Calculated properties

[r2SCAN] Cu3Sn (Pmmn), D0a, cell axes b < c < a, [001] uniaxial tensile loading, transverse and shear stresses relaxed (remark: this method missed its lab check): ideal strength in tension (first peak of the true stress vs. strain curve) = 7.19 GPa, ideal strength to Young's modulus ratio = 0.080
[HSE06 on r2SCAN geometries] Ge (Fd-3m), ordered alloy with As on 1 of 16 Ge sites, neutral Ge15As cell of symmetry F-43m, in tension along [111], other stresses relaxed (remark: not checked against measurements; a rough estimate, from a coarse k-mesh; earlier instabilities weren't tested): estimated ideal tensile strength σ_ideal at the r2SCAN peak-stress strain = 12.9 GPa
[r2SCAN] RuO2 (ruthenium dioxide) (P42/mnm), rutile-type, tension parallel to [100] (other stress components fully relaxed) (remark: this method missed its lab check; run without spin, though a magnetic state lies lower at the highest stress; in r2SCAN an instability sets in before the peak): ideal strength in tension (first peak of the true stress vs. strain curve) = 46.5 GPa, ideal strength to Young's modulus ratio = 0.489
[r2SCAN] Cu (copper) (Fm-3m), periodically ordered alloy containing 1 Al_Cu per 16 Cu lattice sites, neutral Cu15Al cell of space group Im-3m, uniaxial tension along [110], other stress components relaxed (remark: not checked against measurements; earlier instabilities weren't tested): ideal strength in tension (first peak of the true stress vs. strain curve) = 4.97 GPa, engineering tensile strain at peak stress = 6.9 %, change in ideal tensile strength relative to the pure host = -8.6 %
[RPBE] the Σ3 (112)[1-10] symmetric tilt grain boundary in fcc Ir, pulled along its normal at 0 K with the lateral lattice held, 32-site bicrystal 2.7 Å across at its narrowest with boundaries 13 Å apart, 450 eV cutoff (remark: not checked against measurements; usually a few % past an instability): theoretical tensile strength (peak normal stress) = 32.4 GPa
[r2SCAN] CdTe (cadmium telluride) (F-43m), tensile loading in the [210] direction, uniaxial stress state (remark: this method missed its lab check): ideal strength in tension (first peak of the true stress vs. strain curve) = 5.50 GPa, ideal strength to Young's modulus ratio = 0.171
[r2SCAN+rVV10] HfS2 (hafnium disulfide) (P-3m1), 1T, tension along [10-10], other stresses relaxed (remark: this method missed its lab check; in r2SCAN+rVV10 an instability sets in before the peak): ideal strength in tension (first peak of the true stress vs. strain curve) = 18.1 GPa, ideal strength to Young's modulus ratio = 0.124
[r2SCAN] TiN (titanium nitride) (Fm-3m), periodically ordered alloy containing 1 Ta_Ti per 8 Ti lattice sites, neutral Ti7TaN8 cell of symmetry Fm-3m, in tension along [100], other stresses relaxed (remark: not checked against measurements; earlier instabilities weren't tested; the pure host has one before its peak): ideal strength in tension (first peak of the true stress vs. strain curve) = 33.8 GPa, engineering tensile strain at peak stress = 12.5 %
[PBEsol] Mo (molybdenum) (Im-3m), periodically ordered alloy containing 1 Be_Mo per 16 Mo lattice sites, uncharged Mo15Be ordered cell, symmetry Pm-3m, pulled along [100] under uniaxial stress (remark: not checked against measurements; earlier instabilities weren't tested): ideal strength in tension (first peak of the true stress vs. strain curve) = 25.4 GPa, engineering tensile strain at peak stress = 12.5 %, change in ideal tensile strength relative to the pure host = -15.5 %
[HSE06 on r2SCAN geometries] InN (indium nitride) (P63mc), wurtzite phase, under uniaxial tensile stress in the [10-10] direction (remark: the same calculation in r2SCAN missed its lab check): estimated ideal tensile strength σ_ideal at the r2SCAN peak-stress strain = 25.8 GPa
[r2SCAN] IrAl3 (P63/mmc), Na3As prototype, [2-1-10] tensile loading, all other stresses zero (remark: this method missed its lab check; in r2SCAN an instability sets in before the peak): ideal strength in tension (first peak of the true stress vs. strain curve) = 22.8 GPa, ideal strength to Young's modulus ratio = 0.173
[RPBE] HfC (hafnium carbide) (Fm-3m), tensile loading in the [111] direction, uniaxial stress state (remark: the same calculation in r2SCAN missed its lab check; in r2SCAN an instability sets in before the peak): ideal strength in tension (first peak of the true stress vs. strain curve) = 76.7 GPa
[PBEsol] GaSb (gallium antimonide) (F-43m), tensile loading in the [111] direction, uniaxial stress state (remark: the same calculation in r2SCAN missed its lab check; in r2SCAN an instability sets in before the peak): ideal strength in tension (first peak of the true stress vs. strain curve) = 9.87 GPa
[RPBE] InP (F-43m), ordered alloy with Bi on 1 of 8 P sites, neutral In8P7Bi cell of symmetry F-43m, in tension along [111], other stresses relaxed (remark: not checked against measurements; earlier instabilities weren't tested): ideal strength in tension (first peak of the true stress vs. strain curve) = 7.64 GPa, engineering tensile strain at peak stress = 13.3 %, change in ideal tensile strength relative to the pure host = -17.8 %
[r2SCAN] FeAl (iron monoaluminide) (Pm-3m), tensile loading in the [111] direction, uniaxial stress state (remark: this method missed its lab check; a lower, probably false magnetic state was set aside; run without spin, though a magnetic state lies lower at the highest stress; in r2SCAN an instability sets in before the peak): ideal strength in tension (first peak of the true stress vs. strain curve) = 31.6 GPa, ideal strength to Young's modulus ratio = 0.082